When pristine m-HfO2(-111) after substitution of S for 1.5 O/nm² (surface area of 1.31 nm² per cell) is calculated with r2SCAN+rVV10, the valence-band maximum (VBM) of the upper half-slab on the absolute vacuum scale is -7.21 eV and the conduction band edge of the slab's upper half on the absolute (vacuum) scale is -2.90 eV.

When rearranged bare β-Si3N4(0001) after 3-for-1 replacement of nitrogen by chlorine (4.0 N replaced per nm²) (surface area of 1.50 nm² per cell) is calculated with r2SCAN+rVV10 (remark: a rebuilt layer, which a real surface needn't reach), the valence-band maximum (VBM) of the upper half-slab on the absolute vacuum scale is -7.39 eV and the conduction band edge of the slab's upper half on the absolute (vacuum) scale is -3.45 eV.

We ran HSE06//r2SCAN+rVV10 on AlN(10-10), starting from the clean surface, with 4.3 N per nm² each exchanged for 3 Cl (surface area of 0.93 nm² per cell) (remark: a rebuilt layer, which a real surface needn't reach) and found that its valence-band maximum (VBM) of the upper half-slab on the absolute vacuum scale is -7.95 eV and its conduction band edge of the slab's upper half on the absolute (vacuum) scale is -3.10 eV.